Calculated properties

PET-OMat-S (machine-learned potential) run on cubic HfAuCu4 (F-43m) (remark: without LO-TO splitting) finished: maximum zone-center phonon frequency (no LO-TO splitting) = 335 cm^-1
SevenNet-l3i5 (machine-learned potential) run on Ta2GaC MAX phase (P63/mmc), biaxial ε∥ = +2.4%, (0001) plane (remark: without LO-TO splitting) finished: maximum zone-center phonon frequency (no LO-TO splitting) = 565 cm^-1